Calculated properties

Cu$_3$Se$_2$O$_6$I$_2$ (C2/m) by r2SCAN+rVV10 → formation energy per atom -0.7 eV/atom
ordered Hf$_{0.5}$Zr$_{0.5}$Ga$_3$ (P4/mmm) by r²SCAN → formation energy per atom -0.4 eV/atom
IrCuSrO$_5$ (C2/c) by r2SCAN+U → formation energy per atom -1.4 eV/atom
Ti$_2$HgI$_6$ (C2/m) by r2SCAN+U+rVV10 → formation energy per atom -0.7 eV/atom
Cu$_2$AsSe$_3$ (Fdd2) by r²SCAN → formation energy per atom -0.1 eV/atom
AlMnCl$_6$ (C2) by r2SCAN+U+rVV10 → formation energy per atom -1.5 eV/atom
BaCuFeCmO$_5$ (P4mm) by r2SCAN+U → formation energy per atom -2.4 eV/atom
LaHS (P6$_3$/mmc) by r²SCAN → formation energy per atom -1.9 eV/atom
YSbOSe$_2$ (P4/nmm) by r2SCAN+rVV10 → formation energy per atom -1.9 eV/atom
ThMo2Si2C (P4/mmm) by r²SCAN → formation energy per atom -0.5 eV/atom
Y3PtCu3 (Imm2) by r²SCAN → formation energy per atom -0.5 eV/atom
SnRuMg (P4/nmm) by r²SCAN → formation energy per atom -0.2 eV/atom